First-principles data

formula, case, theory, remark, result
Si0.5Ge0.5(100)-(2×1) with H-capped dimers (one H per dimer atom) and adsorbed TaCl5, "not dissociated, surface concentration 0.82E14 cm-2", HSE06-D3//r2SCAN+rVV10, not checked against measurements; one random arrangement of the alloy, adsorption energy (negative if bound) -1.06 eV
atomic Cl adsorbed on β-Si3N4(0001) with 6.0 Si-H and 6.0 NH per nm², coverage 0.67 per nm², RPBE-D3//r2SCAN+rVV10, "not checked against measurements; the gap nearly closes, so it's sensitive to the cell and method", adsorption energy (negative if bound) -1.33 eV; adsorption energy (against half a free Cl2 molecule) -0.04 eV
HfF4 adsorbed on H-terminated Si(100)-(2×1) with one H per dimer atom, "not dissociated, surface concentration 0.85E14 cm-2", RPBE-D3//r2SCAN+rVV10, not checked against measurements, adsorption energy (negative if bound) -0.38 eV
Hf(MeCp)2Me(OMe) adsorbed on α-cristobalite SiO2(101) with 4.9 single silanols per nm², "not dissociated, surface concentration 0.61E14 cm-2", r2SCAN+rVV10, this method missed its lab check, adsorption energy (negative if bound) -1.14 eV
CH3CH(CH3)NH2 adsorbed on the Rh (111) facet, -, RPBE//rev-vdW-DF2, the same calculation in rev-vdW-DF2 missed its lab check, "adsorption energy (negative if bound) -0.47 eV; formation energy (against CH4(g), NH3(g) and H2(g)) 2.10 eV"
Ir(CH2CHCH2)(CO)3 adsorbed on Ir(211) with an H precoverage of 5.5 nm⁻², slab cell with a surface area of 1.82 nm², r2SCAN+rVV10//rev-vdW-DF2, "the same calculation in rev-vdW-DF2 missed its lab check on clean surfaces; an adsorbed state may be short-lived; only a state on top of the layer, and a chemisorbed one may have been missed; it may split as it lands", adsorption energy (negative if bound) -0.69 eV
"tricarbonyl(1,3-cyclohexadiene)ruthenium adsorbed on diamond(100)-(2×1), with one H on each dimer atom", "not dissociated, surface concentration 0.99E14 cm-2", rev-vdW-DF2//r2SCAN+rVV10, not checked against measurements, adsorption energy (negative if bound) -0.44 eV
BH2N(C(CH3)(NCH3))(CH3) on Ru(0001), -, rev-vdW-DF2, this method missed its lab check, "adsorption energy (negative if bound) -3.47 eV; formation energy (against BH3(g), NH3(g), CH4(g) and H2(g)) -0.38 eV"
"InMe3 adsorbed on hydroxylated wurtzite ZnO(10-10), with 3.0 terminal OH, 3.0 bridging OH and 3.0 H2O per nm²", "coverage 0.75 per nm², intact", RPBE-D3//r2SCAN+rVV10, not checked against measurements; a bond of the surface opens, adsorption energy (negative if bound) -0.92 eV
"AlEt3 adsorbed on AlN(0001), with NH2 on three in four of the top Al atoms and NH3 on the rest", "not dissociated, surface concentration 1.00E14 cm-2", ωB97M-V//r2SCAN+rVV10, "not checked against measurements; the slab has an unscreened polarization field; counts from the monomer, though the vapour can be largely dimers", adsorption energy (negative if bound) -1.32 eV
"pyrrole adsorbed on fluorinated α-Al2O3(0001), with 15.3 bridging F per nm²", "not dissociated, surface concentration 0.73E14 cm-2", rev-vdW-DF2//r2SCAN+rVV10, not checked against measurements, adsorption energy (negative if bound) -0.28 eV
MoF6 adsorbed on bare Co(0001), "coverage 1.19 per nm², intact", rev-vdW-DF2, "the same calculation in r2SCAN+rVV10 missed its lab check; at best metastable, as a reacted form is lower in r2SCAN+rVV10", adsorption energy (negative if bound) -1.23 eV
CO/fluorinated m-HfO2(-111) (18.3 F nm⁻²), "not dissociated, surface concentration 0.76E14 cm-2", r2SCAN+rVV10, "not checked against measurements; the surface is metastable, as it has a lower form", adsorption energy (negative if bound) -0.40 eV
"Zr(NEtMe)4 adsorbed on bare NiSi(010), in the setting Pnma, whose b is the shortest axis", "coverage 0.44 per nm², intact", r2SCAN+rVV10, "not checked against measurements; partly dissociated, with a bond stretched by over 18%; the thin slab distorts; the surface is metastable, as it has a lower form", adsorption energy (negative if bound) -3.59 eV
"CO adsorbed on TiN(111), with a full layer of O in the places of the next N", "coverage 1.08 per nm², intact", RPA@PBEsol//r2SCAN+rVV10, not checked against measurements; an idealized termination, adsorption energy (negative if bound) -0.09 eV
AlCl3 on hydroxylated β-Ga2O3(010) (5.8 terminal and 5.8 bridging OH per nm²), "not dissociated, surface concentration 0.73E14 cm-2", ωB97M-V//r2SCAN+rVV10, "not checked against measurements; counts from the monomer, though the vapour can be largely dimers; at best metastable, as a reacted form is lower in r2SCAN+rVV10", adsorption energy (negative if bound) -2.60 eV
BHBr2 adsorbed on the Mo (321) facet, -, rev-vdW-DF2, this method missed its lab check, "adsorption energy (negative if bound) -2.86 eV; formation energy (against HBr(g), BH3(g) and H2(g)) -4.42 eV"
SiH(NMe2)3 adsorbed on bare Cu2O(111), "coverage 0.81 per nm², intact", HSE06-D3//r2SCAN+rVV10, "not checked against measurements; at best metastable, as a reacted form is lower in r2SCAN+rVV10", adsorption energy (negative if bound) -1.85 eV
SiBr4 adsorbed on Si/Ti-terminated C54-TiSi2(131) (axes a < b < c), -, r2SCAN+rVV10//rev-vdW-DF2, "the same calculation in rev-vdW-DF2 missed its lab check; a pose with a barely broken bond is lower; some starts fell apart, so it may be short-lived", "adsorption energy (negative if bound) -0.83 eV; formation energy (against HBr(g), SiH4(g) and H2(g)) -3.96 eV"
atomic H adsorbed on bare 4H-SiC(11-20), at an adsorbate coverage of 0.93 per square nanometre, r2SCAN+rVV10, this method missed its lab check, adsorption energy (negative if bound) -3.22 eV; adsorption energy (against half a free H2 molecule) -0.89 eV
CH3CCH* on mixed Ru/Si-terminated RuSi(110) (CsCl structure), -, optB88-vdW//rev-vdW-DF2, the same calculation in rev-vdW-DF2 missed its lab check, adsorption energy (negative if bound) -1.69 eV; formation energy (against CH4(g) and H2(g)) 3.08 eV
"SF4 adsorbed on hydroxylated m-ZrO2(-111), 4.5 bridging OH nm⁻²", "not dissociated, surface concentration 0.75E14 cm-2", RPBE-D3//r2SCAN+rVV10, "not checked against measurements; at best metastable, as a reacted form is lower in r2SCAN+rVV10", adsorption energy (negative if bound) -0.60 eV
AlCl adsorbed on Al-terminated Al3Ta(110), -, RPBE//rev-vdW-DF2, "the same calculation in rev-vdW-DF2 missed its lab check; some starts fell apart, so it may be short-lived", "adsorption energy (negative if bound) -1.16 eV; formation energy (against Al(s), HCl(g) and H2(g)) -0.82 eV"
adsorbed GaCl3 on unpassivated Ge(100) with a p(2×2) buckled-dimer reconstruction, "not dissociated, surface concentration 0.78E14 cm-2", ωB97M-V//r2SCAN+rVV10, "the same calculation in r2SCAN+rVV10 missed its lab check; counts from the monomer, though the vapour can be largely dimers", adsorption energy (negative if bound) -2.36 eV